| crystal | symmetry | system | theory | remark | result |
|---|---|---|---|---|---|
| TaCo3 | I4/mmm | - | r2SCAN | - | density of states within about 0.4 eV of the Fermi energy 0.860 states/eV per atom; spin polarization ratio near the Fermi energy -65.04 %; maximum spin magnetic moment on a single atom 1.261 μ_B |
| Sn4GeTe5 | R-3m | (11-20)-oriented surface, thickness t = 8.8 Å | r2SCAN | - | CBM depth below vacuum 4.0 eV |
| hexagonal lanthanum oxide | - | Se incorporated on the O sublattice (Se_O) (6-fold site), 1 of 18 replaced | MACE-MPA-0 (machine-learned potential) | - | substitution energy E_sub 3.0 eV |
| NbTi3O8 | C2/m | Hf incorporated on the Ti sublattice (Hf_Ti) (site 1 of 2), 1 of 12 replaced | r2SCAN+D3(BJ)-ATM | - | substitution energy E_sub -1.0 eV |
| Ba3Hf3As5P | Cm | - | PBEsol | - | longitudinal acoustic velocity (polycrystalline average) 4.113 km/s; transverse sound velocity vt of the polycrystalline aggregate 2.344 km/s; θD from the mean sound velocity 264.5 K |
| Ga3BN2P2 | P3m1 | neutral B vacancy, 32-atom cell | HSE06 | - | density of states within about 0.4 eV of the Fermi energy 0.090 states/eV per atom |
| KN2O2SF5 | P21/m | H incorporated on the O sublattice (H_O) (2-fold site), 1 of 8 replaced | LDA | - | calculated occupied-unoccupied gap 0.700 eV |
| SnSi2Ge3 | P21 | neutral antisite Sn on the Si sublattice (Sn_Si) (site 2 of 2), 24-atom supercell | PBEsol | - | density of states within about 0.4 eV of the Fermi energy 0.111 states/eV per atom |
| Y3PtAuAgIn3 | P3 | neutral antisite Ag on the In sublattice (Ag_In), 27-atom supercell | HSE06 | doubtful | density of states within about 0.4 eV of the Fermi energy 0.394 states/eV per atom |
| Ti2Mn2Ir2AlGe | P-4m2 | - | PBEsol+DMFT | - | largest persistent d-electron local moment in the paramagnet 0.640 μ_B; highest instantaneous on-site magnetic moment of the d electrons 1.939 μ_B |
| Y2OsNiGe4 | Pm | - | PBEsol+DMFT | - | largest persistent d-electron local moment in the paramagnet 0.038 μ_B; highest instantaneous on-site magnetic moment of the d electrons 0.983 μ_B; quasiparticle mass enhancement 1/Z 1.039 |
| AgAu3GeSb3 | Pm-3m | - | r2SCAN | - | volume per atom 22 Å³/atom |